Computed values

WMoRhAl5 (P4/mmm, tetragonal) by HISS+SOC -> DOS within ~0.4 eV of E_F 0.465 states/eV per atom
Pt11Al5 (P2/m) by PBEsol -> DOS within ~0.4 eV of E_F 0.349 states/eV per atom
CaNb3O8 (P1), Ti substituting for Nb (site 3 of 3), 1 in 9 by PBEsol (remark: doubtful: it relaxed to a cell whose proportions differ from the given one's by over 8%) -> DOS within ~0.4 eV of E_F 0.258 states/eV per atom, spin polarization P close to the Fermi level 11.13 %, net spin magnetic moment per cell 0.729 μ_B, maximum site-projected spin moment 0.094 μ_B
Ti3Sn (Pm-3m, cubic), Bi at the Ti position, on 1 of 24 sublattice sites by rVV10 -> DOS within ~0.4 eV of E_F 1.389 states/eV per atom